With DFT-PBE, we obtain for a (010) slab of Al6 Co1 Ni3 Ru2 (No. 65) (t_film = 6.2 Å) a mean distance to the nearest neighbour of 2.483 Å, a distance between the film's outermost nuclei of 4.239 Å and a shortest distance between two atoms of 2.417 Å.
With DFT-PBEsol, we obtain for a thin film exposing the (001) face of titanium carbide (TiC) (approximately 11 Å thick, with Zr on the outermost Ti sites) a mean distance to the nearest neighbour of 2.140 Å, a height between the outermost atoms of 8.884 Å and a distance from a replaced site to the nearest atom of the rest of the film of 2.147 Å.
With LDA (VWN), we obtain for a 2D sheet of Hf1 Te4 V1 (No. 10) (1-layer-thick film) a density of states within about 0.2 eV of the Fermi level of 0.601 states/eV per atom, a spin polarisation near the Fermi level of 53.15 % and a largest spin moment on one atom of 1.316 μB.
Calculations on Ga substituting for Ge (Ga_Ge) (next to 1 Ge and 3 Si) in Ge2 Si5 Sn1 (No. 156) (substitution level 1/8) with DFT (r2SCAN) yield a substitution energy of -0.10 eV.